Calculated properties

1. quartz (silicon(IV) oxide) in P3_221, fluorine–fluorine complex (F_i–F_O), charge 0, C1 symmetry, local vibrational mode: the highest of 2, mainly a stretch of Si-F, in a phonon gap: r²SCAN (remark: its lab check passed, but had no case like this) harmonic wavenumber 937 1/cm, harmonic vibrational frequency with silicon-30 substituted for silicon-28 at a site 1.58 Å from the defect's fluorine atom 927 1/cm
2. diamond cubic elemental silicon in Fd-3m, iron–boron complex (Fe_i–B_Si), charge 0, C3v symmetry, local vibrational mode: the 2nd highest of 2 found about its light atoms, 2-fold degenerate: HSE06 at r2SCAN's lattice (remark: further local modes may be missing) harmonic frequency calculated in the 64-atom host supercell with one k-point 562 1/cm